According to revTPSS, B4CO4 (space group I-4) has a mean electron mass of 0.54 electron masses.
According to r2SCAN+D3(BJ), Mo3S2SeTe3 (space group Cm) has a mean electron mass of 0.60 electron masses.